Computed values

orthorhombic K2Mn3S4 (No. 49) by r²SCAN+rVV10 (remark: the magnetic order is undecided) => total magnetic moment per atom 0.04 Bohr magnetons per atom
trigonal BeFe3Ir4 (No. 164) by r²SCAN (remark: the magnetic order is undecided) => total magnetic moment per atom 0.00 Bohr magnetons per atom
tetragonal Li5Mn6N6 (No. 139) by r²SCAN => total magnetic moment per atom 0.00 Bohr magnetons per atom
Cs2ThCl6 (Fm-3m) by HSEsol => total magnetic moment per atom 0.00 Bohr magnetons per atom
SrBrCl (Pnma) by r²SCAN+rVV10 => total magnetic moment per atom 0.00 Bohr magnetons per atom
orthorhombic Bi2BrO4Tl (No. 32) by r²SCAN+rVV10 => total magnetic moment per atom 0.00 Bohr magnetons per atom
monoclinic Cu2IO6 (No. 15) by r²SCAN+rVV10 => total magnetic moment per atom 0.11 Bohr magnetons per atom
orthorhombic Na2Se (No. 62) by r²SCAN+rVV10 => total magnetic moment per atom 0.00 Bohr magnetons per atom
hexagonal C2Li (No. 191) by GGA-PBE => total magnetic moment per atom 0.00 Bohr magnetons per atom
Ti6Sn2N (P-3m1) by GGA-PBEsol => total magnetic moment per atom 0.00 Bohr magnetons per atom
rhombohedral FeH4Ti (No. 166) by r²SCAN => total magnetic moment per atom 0.00 Bohr magnetons per atom
ZrBe13 (Fm-3c) by r²SCAN+rVV10 => total magnetic moment per atom 0.00 Bohr magnetons per atom